First-principles data

Q: What does r2SCAN meta-GGA give for orthorhombic VPt5 (space group Cmmm, orthorhombic)?
A: The minimum V–Pt interatomic distance is 2.69 Å and the shortest Pt–Pt bond length is 2.71 Å.

Q: What does r2SCAN meta-GGA give for hexagonal LaWGe3 (space group P63/mmc, hexagonal)?
A: The mean atoms-in-molecules (AIM) charge on La is 1.53 e, the mean atoms-in-molecules (AIM) charge on W is 0.35 e and the mean atoms-in-molecules (AIM) charge on Ge is -0.63 e.